Calculated properties

1. RbCaIn2P3 (P42/mmc): r²SCAN calculated band-gap energy 0.83 eV
2. Ti₂Cd₅Zn₂B₂ (P6̄m2, #187): r²SCAN elastic shear modulus 48 GPa, modulus of elasticity in tension 121 GPa